First-principles data

We ran B2GP-PLYP-D3(BJ)//ωB97X-D3(BJ) on the unimolecular gas-phase decomposition of CH2(SiH3)2 to CH2SiH3 + SiH3 (parent molecule: 1,3-disilapropane) (remark: not checked against measurements) and found that its bond dissociation energy at 0 K is 3.67 eV.
When Zn(OH)(g) dissociating to Zn(g) and OH(g) is calculated with CCSD(T)//ωB97X-D3(BJ) (remark: not checked against measurements), the bond dissociation energy at 0 K is 1.84 eV.
When the gas-phase dissociation Ir(allyl)(CO) → Ir(allyl) + CO is calculated with B2GP-PLYP-D3(BJ)//ωB97X-D3(BJ) (remark: not checked against measurements), the bond dissociation energy at 0 K is 2.70 eV.
When the vapor-phase elimination of atomic F from SiF(SH) to give Si(SH) is calculated with B2GP-PLYP-D3(BJ)//ωB97X-D3(BJ) (remark: not checked against measurements), the bond dissociation energy at 0 K is 6.07 eV.
We ran B2GP-PLYP-D3(BJ)//ωB97X-D3(BJ) on the gas-phase dissociation GaMe2(NiPr2) → GaMe2 + NiPr2 (remark: not checked against measurements) and found that its bond dissociation energy at 0 K is 3.44 eV.
We ran PBE0-D3(BJ)//ωB97X-D3(BJ) on the gas-phase dissociation ZrCl4(thf) → ZrCl4 + THF (thf: tetrahydrofuran) (remark: not checked against measurements) and found that its bond dissociation energy at 0 K is 0.88 eV.
We ran B2GP-PLYP-D3(BJ)//ωB97X-D3(BJ) on the gas-phase dissociation AsH(OMe) → As(OMe) + H (remark: not checked against measurements) and found that its bond dissociation energy at 0 K is 2.75 eV.
We ran PBE0-D3(BJ)//ωB97X-D3(BJ) on the gas-phase dissociation ScHEt2 → ScEt2 + H (remark: not checked against measurements) and found that its bond dissociation energy at 0 K is 3.08 eV.
When Mn(allyl)(g) → Mn(g) + allyl(g) is calculated with B2GP-PLYP-D3(BJ)//ωB97X-D3(BJ) (remark: not checked against measurements), the bond dissociation energy at 0 K is 0.96 eV.
We ran ωB97M-V//ωB97X-D3(BJ) on the vapor-phase elimination of atomic F from Si2F6 to give SiF3SiF2 (parent molecule: hexafluorodisilane) (remark: not checked against measurements) and found that its bond dissociation energy at 0 K is 6.82 eV.
When the gas-phase dissociation Ge(SMe)4 → Ge(SMe)3 + SMe is calculated with PBE0-D3(BJ)//ωB97X-D3(BJ) (remark: not checked against measurements), the bond dissociation energy at 0 K is 3.03 eV.
When the gas-phase dissociation RhCp(CO)(NCMe) → RhCp(NCMe) + CO (NCMe: acetonitrile) is calculated with ωB97M-V//ωB97X-D3(BJ) (remark: not checked against measurements), the bond dissociation energy at 0 K is 1.97 eV.
We ran PBE0-D3(BJ)//ωB97X-D3(BJ) on the vapor-phase elimination of atomic O from MoOCl to give MoCl (remark: not checked against measurements) and found that its bond dissociation energy at 0 K is 5.96 eV.
When the vapor-phase elimination of atomic Br from PHBr to give PH is calculated with ωB97M-V//ωB97X-D3(BJ) (remark: not checked against measurements), the bond dissociation energy at 0 K is 2.73 eV.
We ran CCSD(T)//ωB97X-D3(BJ) on the gas-phase dissociation TeO(OH) → TeO + OH (remark: not checked against measurements) and found that its bond dissociation energy at 0 K is 2.78 eV.
We ran ωB97M-V//ωB97X-D3(BJ) on the vapor-phase elimination of atomic Cl from MoCl2Br2 to give MoClBr2 (remark: not checked against measurements) and found that its bond dissociation energy at 0 K is 3.33 eV.